At the DFT (r2SCAN) level, In on Ge's site next to N on Ge's site in diamond-cubic Ge (Fd-3m) (at the measured lattice, charge 0, atom: In with 1 N at 2.34 Å and 3 Ge at 2.60 to 2.61 Å, part of the defect) shows a net Bader charge on In in the ground state of 0.65 e.